First-principles data

fluorinated β-Ga2O3(010), with 11.6 F per nm², reaction Ga(CF3COO)2* + F* → Ga vacancy + GaF(CF3COO)2(g) at a top Ga atom (originally bonded to 3 F and 2 O), 1.37 nm² cell by rev-vdW-DF2//r2SCAN+rVV10 (remark: not checked against measurements; the surface is metastable, as it has a lower form) → desorption energy of the etch product 4.76 eV
(110) facet of MgF₂, reaction Mg(CH3COO)2* → Mg vacancy + Mg(CH3COO)2(g) at a top Mg atom (originally bonded to 5 F), A = 1.58 nm² per surface cell by ωB97M-V//r2SCAN+rVV10 (remark: not checked against measurements; a state may be metastable) → desorption energy of the etch product 5.53 eV
(100) crystal plane of beta-phase ZrF₄, as a surface, reaction Zr(CH3COO)4* → Zr vacancy + Zr(CH3COO)4(g) at a top Zr atom (originally bonded to 6 F), A = 1.54 nm² per surface cell by ωB97M-V//r2SCAN+rVV10 (remark: not checked against measurements; a state may be metastable) → desorption energy of the etch product 4.62 eV
five-coordinate site of α-AlF₃(011̄2), reaction Al(DME)* + 3 F* → Al vacancy + AlF3(DME)(g) (DME = 1,2-dimethoxyethane) at a top Al atom (originally bonded to 5 F), A = 1.92 nm² per surface cell by RPBE//r2SCAN+rVV10 (remark: not checked against measurements) → desorption energy of the etch product 2.83 eV
fluorinated (0001)-oriented alpha-phase Al₂O₃, fluorine areal density 10.2×10¹⁴ cm⁻², reaction Al(CH3CN)* + 3 F* → Al vacancy + AlF3(CH3CN)(g) at a top Al atom (originally bonded to 3 F and 3 O), on a reconstructed surface, cell area 1.37 nm² by rev-vdW-DF2//r2SCAN+rVV10 (remark: not checked against measurements; the surface has many rebuilt forms, and lower ones may exist) → desorption energy of the etch product 4.64 eV
five-coordinate site of GaF₃(011̄2), reaction Ga(dmae)3* → Ga vacancy + Ga(dmae)3(g) (dmae = 2-dimethylaminoethoxide) at a top Ga atom (originally bonded to 5 F), A = 2.01 nm² per surface cell by rev-vdW-DF2//r2SCAN+rVV10 (remark: not checked against measurements; a state may be metastable) → desorption energy of the etch product 5.49 eV
β-ZrF₄(100) slab with one ZrF₄ unit added, reaction Zr(tfac)* + 3 F* → ZrF3(tfac)(g) (tfac = trifluoroacetylacetonate) at the added Zr atom (originally bonded to 6 F), A = 1.54 nm² per surface cell by RPBE//r2SCAN+rVV10 (remark: not checked against measurements) → desorption energy of the etch product -0.13 eV
fluorinated m-HfO₂(1̄11) with 18.3 F/nm², reaction HfBr3* + F* → Hf vacancy + HfFBr3(g) at a top Hf atom (originally bonded to 6 F; already out on the surface, 6.3 Å from its lattice site), on a reconstructed surface, cell area 1.31 nm² by ωB97M-V//r2SCAN+rVV10 (remark: not checked against measurements; the surface has many rebuilt forms, and lower ones may exist; the surface is metastable, as it has a lower form) → desorption energy of the etch product 2.67 eV
amorphous HfOF2, reaction HfBr4* → Hf vacancy + HfBr4(g) at a top Hf atom (originally bonded to 6 F), 1.39 nm² cell by r2SCAN+rVV10 (remark: not checked against measurements; a state may be metastable; one site of one small amorphous model) → desorption energy of the etch product 2.29 eV
(110) facet of CoF₂, reaction Co(CH3)* + F* → Co vacancy + CoF(CH3)(g) at a top Co atom (originally bonded to 5 F), A = 1.25 nm² per surface cell by r2SCAN+rVV10 (remark: not checked against measurements) → desorption energy of the etch product 3.63 eV
AgCl(100), reaction Ag(TMEDA)* + Cl* → Ag vacancy + AgCl(TMEDA)(g) (TMEDA = tetramethylethylenediamine) at a top Ag atom (originally bonded to 4 Cl), 1.81 nm² cell by HSE06-D3(BJ)//r2SCAN+rVV10 (remark: not checked against measurements; the whole slab distorted, so it may not be the real surface) → desorption energy of the etch product 2.68 eV
(111) facet of SrF₂, reaction Sr(en)* + 2 F* → Sr vacancy + SrF2(en)(g) (en = ethylenediamine) at a top Sr atom (originally bonded to 7 F), A = 1.29 nm² per surface cell by ωB97M-V//r2SCAN+rVV10 (remark: not checked against measurements) → desorption energy of the etch product 6.29 eV